Simulation summary

r2SCAN predicts that Ba2NiH6 (Cmce) has a mean Bader atomic volume of barium of 25.8 Å3, a mean Bader atomic volume of nickel of 14.5 Å3 and a mean Bader atomic volume of hydrogen of 9.5 Å3.
r2SCAN predicts that Li2Al(CO3)(PO4) (P2_1/m) has a mean Bader atomic volume of lithium of 3.4 Å3, a mean Bader atomic volume of aluminum of 3.2 Å3, a mean Bader atomic volume of carbon of 3.4 Å3, a mean Bader atomic volume of phosphorus of 2.6 Å3 and a mean Bader atomic volume of oxygen of 15.6 Å3.
r2SCAN predicts that Ca11GaP9 (Iba2) has a mean Bader atomic volume of calcium of 14.2 Å3, a mean Bader atomic volume of gallium of 15.7 Å3 and a mean Bader atomic volume of phosphorus of 34.2 Å3.
r2SCAN+U predicts that MgMnP2O7 (P-1) has a mean Bader atomic volume of magnesium of 5.2 Å3, a mean Bader atomic volume of manganese of 11.0 Å3, a mean Bader atomic volume of phosphorus of 2.8 Å3 and a mean Bader atomic volume of oxygen of 14.9 Å3.
r2SCAN gives RhSbS (Pbca) a mean Bader atomic volume of rhodium of 16.9 Å3, a mean Bader atomic volume of antimony of 20.7 Å3 and a mean Bader atomic volume of sulfur of 19.2 Å3.
r2SCAN predicts that Co3Ga2Ge2 (cobalt gallium germanide) (Immm) has a mean Bader atomic volume of cobalt of 11.8 Å3, a mean Bader atomic volume of gallium of 12.8 Å3 and a mean Bader atomic volume of germanium of 14.9 Å3.
r2SCAN predicts that the Ag-In-Al compound Ag2InAl2 (P4/mbm) has a mean Bader atomic volume of silver of 22.1 Å3, a mean Bader atomic volume of indium of 22.3 Å3 and a mean Bader atomic volume of aluminum of 14.0 Å3.
r2SCAN predicts that Ba4GdTc3O12 (barium gadolinium technetium oxide) (C2/m) has a mean Bader atomic volume of barium of 23.3 Å3, a mean Bader atomic volume of gadolinium of 13.8 Å3, a mean Bader atomic volume of technetium of 9.9 Å3 and a mean Bader atomic volume of oxygen of 13.5 Å3.
r2SCAN gives the La-Hf-Ir-Zn compound LaHfIr2Zn (I-4m2) a mean Bader atomic volume of lanthanum of 21.0 Å3, a mean Bader atomic volume of hafnium of 14.5 Å3, a mean Bader atomic volume of iridium of 25.8 Å3 and a mean Bader atomic volume of zinc of 14.6 Å3.
r2SCAN+rVV10 predicts that GaTa4Te4Se4 (F-43m) has a mean Bader atomic volume of gallium of 17.3 Å3, a mean Bader atomic volume of tantalum of 15.1 Å3, a mean Bader atomic volume of tellurium of 32.6 Å3 and a mean Bader atomic volume of selenium of 28.8 Å3.
r2SCAN gives the Ba-Sr-Sn compound Ba3SrSn12 (Pmm2) a mean Bader atomic volume of barium of 28.9 Å3, a mean Bader atomic volume of strontium of 21.9 Å3 and a mean Bader atomic volume of tin of 33.7 Å3.
r2SCAN predicts that the Ti-Co-Zn compound Ti3CoZn2 (P4/mmm) has a mean Bader atomic volume of titanium of 11.4 Å3, a mean Bader atomic volume of cobalt of 17.3 Å3 and a mean Bader atomic volume of zinc of 18.6 Å3.